formula  symmetry  method  computed bandgap energy [eV]
Ga2Pt2ScMg  P-3m1  DFT (PBEsol)  0.0
Ga2InPAs2  Imm2  HSE06 hybrid DFT  1.1